Calculated properties

crystal; symmetry; case; method; remark; result
fluorine-on-oxygen substitutional defect in InGaZnO4 (amorphous, low density, 5.53 g/cm³); -; O site with d(O–Ga) = 1.90 Å and d(O–In) = 2.25, 2.25, 2.32 Å in the defect-free cell, ε_F at CBM, μ = ½E(F2) and ½E(O2); HISS; "a learned potential made the glass; not checked against measurements; one site in one model"; formation energy (charge +1) -0.88 eV
alpha-Al2O3; R-3c; interstitial W, charge +1, spin 1/2, about Ci symmetry, nucleus: Al with 6 O at 1.79 to 2.22 Å and 1 W at 2.28 Å, 2.28 Å from the atom with the most spin, mean of 2 alike; hybrid DFT (HSE06); the isotropic part lacks core polarization; "isotropic ²⁷Al hyperfine coupling a -25.4 MHz; axial ²⁷Al hyperfine coupling b (A∥ = a + 2b) 0.70 MHz"